{"formula": "ordered Mg0.5Zn0.5Ag", "sg": "Fm-3m", "case": "(110) surface, film 6.8 angstroms in thickness", "xc": "MACE-MPA-0 (machine-learned potential)", "surface energy per unit area [J/m^2]": 0.8}
{"formula": "anticotunnite Mg2Si", "case": "(001) surface, film 8.0 angstroms in thickness", "xc": "PET-OMAD-S (machine-learned potential)", "surface energy per unit area [J/m^2]": 0.8}
{"formula": "UNCl", "sg": "P4/nmm", "case": "(100) surface, film 3.8 angstroms in thickness", "xc": "HISS", "remark": "doubtful: it includes the strain energy of another functional's geometry", "surface energy per unit area [J/m^2]": 0.3}
{"formula": "ordered In0.75Al0.25P", "sg": "R-3m", "case": "(11-20) surface, film 3.8 angstroms in thickness", "xc": "DFT (PBEsol)", "surface energy per unit area [J/m^2]": 0.6}
{"formula": "KGdTe4", "sg": "P4/nbm", "case": "(100) surface, film 6.7 angstroms in thickness", "xc": "r2SCAN meta-GGA", "surface energy per unit area [J/m^2]": 0.4}
{"formula": "full-Heusler MnCo2Al", "case": "(110) surface, film 6.0 angstroms in thickness", "xc": "SevenNet-l3i5 (machine-learned potential)", "surface energy per unit area [J/m^2]": 2.1}
{"formula": "MgSc4PdCu2", "sg": "R-3m", "case": "(11-20) surface, 4.7 Å film", "xc": "HSE12s", "remark": "doubtful: it includes the strain energy of another functional's geometry", "surface energy per unit area [J/m^2]": 1.2}
{"formula": "Ru2Rh3Pt4", "sg": "C2/m", "case": "(100) surface, 16.4 Å film", "xc": "HSEsol", "remark": "doubtful: it includes the strain energy of another functional's geometry", "surface energy per unit area [J/m^2]": 3.3}